Calculated properties

We ran RPBE on the (010) surface plane of intermetallic PrPt (space group No. 63) and found that its adsorption energy of atomic carbon at the GGA-RPBE level is 3.04 eV. When H in Rh (c_Ir = 220 ppm, T = 165 °C) is calculated with GGA-PBE, the migration barrier is 0.480 eV and the E_bind (trap) is -0.0126 eV. When the yttrium platinum silicide YPtSi (space group No. 62) is calculated with r²SCAN, the atomic volume is 18.6 Å³ per atom. We ran HSE on Na2SnTeO6 (space group No. 14) and found that its computed minimum direct band gap is 3.11 eV. We ran r2SCAN+rVV10 on NbRuSb half-Heusler and found that its E_form is -0.52 eV atom⁻¹. When Pd2Pt2Se (space group Cmcm) is calculated with r²SCAN, the density ρ is 12.77 g/cm3, the energy relative to competing phases is 69 meV per atom, the crystal binding energy relative to isolated atoms is 4.54 eV atom⁻¹ and the total density of states (TDOS) at E_F is 0.99 per eV per atom. We ran r²SCAN on the cesium potassium magnesium fluoride CsKMg2F6 (space group No. 225) and found that its self-trapping energy E_ST of a hole is 1.09 eV and its hole polaron level above the VBM is 3.96 eV. When the (011) surface plane of B19 Mg0.5Cd0.5 is calculated with GGA-PBE, the surface energy γ is 0.56 J/m2. When cadmium-doped InAs containing 47 mol% GaAs, with a dopant concentration of 10^18.45 cm⁻³, after growth in 10^−1 bar of hydrogen at 500 °C and anion share 0.2 followed by annealing at 400 °C is calculated with VASP (PBEsol) (remark: an upper limit), the base-10 logarithm of the compensating charge per cubic centimeter is 12. We ran HSE (33% exact exchange) defect energies with mass action on CuGaSe2:Be (N_Be = 10^15 cm⁻³, T_growth = 350 °C, anion share = 1, Cu share = 0.83) and found that its base-10 logarithm of the hole concentration per cm³ is 17.62, its base-10 logarithm of the compensating charge per cubic centimeter is 12.4 and its supersaturation in energy terms is -0.619 eV. When Ba2PtH6 (space group I4/mmm) is calculated with r²SCAN, the E_form is -0.59 eV atom⁻¹. When AlSb with a thickness of 0.65 µm and a doping concentration of 1 × 10¹⁵ cm⁻³ is calculated with GGA-PBEsol, the ΔE vs. binaries is 0.0 meV per atom.